Simulation summary

Q: What does r2SCAN+U give for BaF2FeO4P [P21/c]?
A: The n-type DOS effective mass is 28 mₑ, the CB effective density of states at room temperature is 3.6e+21 cm^-3, the energy separation to the next conduction band of the same spin is 0.00 eV, the effective mass of a hole (m*h) is 6.3 mₑ, the hole DOS mass mdh is 4.7 mₑ and the 300 K effective density of valence-band states NV is 2.6e+20 cm^-3.

Task: estimate the r2SCAN+rVV10 result for C16H14Cu2I2N4S2 [P21/c].
Answer: n-type DOS effective mass 4.2 mₑ, CB effective density of states at room temperature 2.2e+20 cm^-3, energy of the next conduction band above the lowest one 0.00 eV, effective mass of a hole (m*h) 2.9 mₑ, hole DOS mass mdh 6.5 mₑ and 300 K effective density of valence-band states NV 4.1e+20 cm^-3

Q: What does r2SCAN+rVV10 give for C5H18B9N [P-1]?
A: The n-type DOS effective mass is 6.6 mₑ, the CB effective density of states at room temperature is 4.2e+20 cm^-3, the energy of the next conduction band above the lowest one is 0.00 eV, the effective mass of a hole (m*h) is 9.2 mₑ, the hole DOS mass mdh is 8.4 mₑ and the 300 K effective density of valence-band states NV is 6.1e+20 cm^-3.

Q: What does r2SCAN+rVV10 give for LiAcCl4 [I41/a]?
A: The n-type DOS effective mass is 18 mₑ, the CB effective density of states at room temperature is 1.9e+21 cm^-3, the energy of the next conduction band above the lowest one is 0.00 eV, the effective mass of a hole (m*h) is 6.3 mₑ, the hole DOS mass mdh is 12 mₑ and the 300 K effective density of valence-band states NV is 9.9e+20 cm^-3.

Task: estimate the r²SCAN result for half-Heusler GeHfPt.
Answer: n-type DOS effective mass 2.3 mₑ, CB effective density of states at room temperature 8.8e+19 cm^-3, energy of the next conduction band above the lowest one 0.67 eV, effective mass of a hole (m*h) 0.57 mₑ, hole DOS mass mdh 2.2 mₑ and 300 K effective density of valence-band states NV 8.3e+19 cm^-3

Task: estimate the r2SCAN+rVV10 result for AsHKRb [Cm].
Answer: n-type DOS effective mass 0.31 mₑ, CB effective density of states at room temperature 4.2e+18 cm^-3, energy of the next conduction band above the lowest one 1.94 eV, effective mass of a hole (m*h) 3.4 mₑ, hole DOS mass mdh 14 mₑ and 300 K effective density of valence-band states NV 1.3e+21 cm^-3

Q: What does r2SCAN+rVV10 give for AcGaSe3 [C2/m]?
A: The n-type DOS effective mass is 0.74 mₑ, the CB effective density of states at room temperature is 1.6e+19 cm^-3, the energy of the next conduction band above the lowest one is 0.17 eV, the effective mass of a hole (m*h) is 0.81 mₑ, the hole DOS mass mdh is 0.86 mₑ and the 300 K effective density of valence-band states NV is 2e+19 cm^-3.

Q: What does r²SCAN give for Ag2CdF4 [Cmmm]?
A: The n-type DOS effective mass is 0.50 mₑ, the CB effective density of states at room temperature is 8.8e+18 cm^-3, the energy of the next conduction band above the lowest one is 4.62 eV, the effective mass of a hole (m*h) is 1.7 mₑ, the hole DOS mass mdh is 6.0 mₑ and the 300 K effective density of valence-band states NV is 3.7e+20 cm^-3.

Task: estimate the r2SCAN+rVV10 result for C16H22O2 [P-1].
Answer: n-type DOS effective mass 9.4 mₑ, CB effective density of states at room temperature 7.2e+20 cm^-3, energy of the next conduction band above the lowest one 0.04 eV, hole DOS mass mdh 16 mₑ, 300 K effective density of valence-band states NV 1.6e+21 cm^-3 and valence-band separation Ev1 − Ev2 0.08 eV

Task: estimate the r²SCAN result for F5LiRh [C2/c].
Answer: n-type DOS effective mass 14 mₑ, CB effective density of states at room temperature 1.3e+21 cm^-3, energy separation to the next conduction band of the same spin 0.00 eV, effective mass of a hole (m*h) 7.5 mₑ, hole DOS mass mdh 18 mₑ and 300 K effective density of valence-band states NV 1.8e+21 cm^-3

Q: What does r2SCAN+U give for SrCoF6 [R-3]?
A: The n-type DOS effective mass is 4.6 mₑ, the CB effective density of states at room temperature is 2.4e+20 cm^-3, the energy separation to the next conduction band of the same spin is 1.20 eV, the separation between the spin-up and spin-down conduction band minima is 0.56 eV, the effective mass of a hole (m*h) is 6.3 mₑ and the hole DOS mass mdh is 7.8 mₑ.

Q: What does r2SCAN+U give for CCoNaO7S [P1]?
A: The n-type DOS effective mass is 14 mₑ, the CB effective density of states at room temperature is 1.3e+21 cm^-3, the energy separation to the next conduction band of the same spin is 0.08 eV, the effective mass of a hole (m*h) is 13 mₑ, the hole DOS mass mdh is 9.8 mₑ and the 300 K effective density of valence-band states NV is 7.7e+20 cm^-3.

Q: What does r2SCAN+rVV10 give for C22H28Cd3N2O14P2 [P-1]?
A: The n-type DOS effective mass is 9.6 mₑ, the CB effective density of states at room temperature is 7.5e+20 cm^-3, the energy of the next conduction band above the lowest one is 0.98 eV, the effective mass of a hole (m*h) is 11 mₑ, the hole DOS mass mdh is 10 mₑ and the 300 K effective density of valence-band states NV is 8.4e+20 cm^-3.

Task: estimate the r2SCAN+rVV10 result for Cl6CsP [R-3m].
Answer: n-type DOS effective mass 1.2 mₑ, CB effective density of states at room temperature 3.4e+19 cm^-3, energy of the next conduction band above the lowest one 3.21 eV, effective mass of a hole (m*h) 2.4 mₑ, hole DOS mass mdh 5.9 mₑ and 300 K effective density of valence-band states NV 3.6e+20 cm^-3

Task: estimate the r²SCAN result for AgMnSe2 [Pm].
Answer: n-type DOS effective mass 1.9 mₑ, CB effective density of states at room temperature 6.5e+19 cm^-3, energy separation to the next conduction band of the same spin 1.17 eV, separation between the spin-up and spin-down conduction band minima 0.08 eV, effective mass of a hole (m*h) 0.54 mₑ and hole DOS mass mdh 0.35 mₑ

Task: estimate the r²SCAN result for F4LiMgNa [Imma].
Answer: n-type DOS effective mass 0.64 mₑ, CB effective density of states at room temperature 1.3e+19 cm^-3, energy of the next conduction band above the lowest one 4.14 eV, effective mass of a hole (m*h) 7.3 mₑ, hole DOS mass mdh 12 mₑ and 300 K effective density of valence-band states NV 1e+21 cm^-3

Task: estimate the r²SCAN result for SmPuN2Br [P21/m].
Answer: n-type DOS effective mass 11 mₑ, CB effective density of states at room temperature 9.3e+20 cm^-3, energy separation to the next conduction band of the same spin 0.01 eV, effective mass of a hole (m*h) 3.6 mₑ, hole DOS mass mdh 5.8 mₑ and 300 K effective density of valence-band states NV 3.5e+20 cm^-3

Q: What does r2SCAN+rVV10 give for Br2Cs2NpSe2 [I4/mmm]?
A: The n-type DOS effective mass is 9.4 mₑ, the CB effective density of states at room temperature is 7.3e+20 cm^-3, the energy separation to the next conduction band of the same spin is 0.01 eV, the effective mass of a hole (m*h) is 0.68 mₑ, the hole DOS mass mdh is 1.6 mₑ and the 300 K effective density of valence-band states NV is 5.1e+19 cm^-3.

Task: estimate the r2SCAN+U result for Ca2O6TaTi [C2/m].
Answer: n-type DOS effective mass 1.1 mₑ, CB effective density of states at room temperature 3e+19 cm^-3, energy separation to the next conduction band of the same spin 0.11 eV, effective mass of a hole (m*h) 3.1 mₑ, hole DOS mass mdh 7.4 mₑ and 300 K effective density of valence-band states NV 5.1e+20 cm^-3

Task: estimate the r²SCAN result for Al3Ca2FO6 [P-1].
Answer: n-type DOS effective mass 0.47 mₑ, CB effective density of states at room temperature 8e+18 cm^-3, energy of the next conduction band above the lowest one 0.84 eV, effective mass of a hole (m*h) 13 mₑ, hole DOS mass mdh 11 mₑ and 300 K effective density of valence-band states NV 8.7e+20 cm^-3

Q: What does r²SCAN give for CoIrSb6 [C2/m]?
A: The n-type DOS effective mass is 0.18 mₑ, the CB effective density of states at room temperature is 1.9e+18 cm^-3, the energy of the next conduction band above the lowest one is 0.02 eV, the effective mass of a hole (m*h) is 0.079 mₑ, the hole DOS mass mdh is 0.065 mₑ and the 300 K effective density of valence-band states NV is 4.2e+17 cm^-3.

Task: estimate the r²SCAN result for Al5C3N [P63/mmc].
Answer: n-type DOS effective mass 0.84 mₑ, CB effective density of states at room temperature 1.9e+19 cm^-3, energy of the next conduction band above the lowest one 0.08 eV, effective mass of a hole (m*h) 1.8 mₑ, hole DOS mass mdh 3.1 mₑ and 300 K effective density of valence-band states NV 1.4e+20 cm^-3

Task: estimate the r2SCAN+rVV10 result for Br6OsTl2 [I4/mmm].
Answer: n-type DOS effective mass 5.0 mₑ, CB effective density of states at room temperature 2.8e+20 cm^-3, energy separation to the next conduction band of the same spin 0.00 eV, effective mass of a hole (m*h) 2.9 mₑ, hole DOS mass mdh 3.7 mₑ and 300 K effective density of valence-band states NV 1.8e+20 cm^-3

Q: What does r2SCAN+rVV10 give for KNpS2 [R-3m]?
A: The n-type DOS effective mass is 0.81 mₑ, the CB effective density of states at room temperature is 1.8e+19 cm^-3, the energy separation to the next conduction band of the same spin is 0.63 eV, the separation between the spin-up and spin-down conduction band minima is 0.51 eV, the effective mass of a hole (m*h) is 1.0 mₑ and the hole DOS mass mdh is 1.8 mₑ.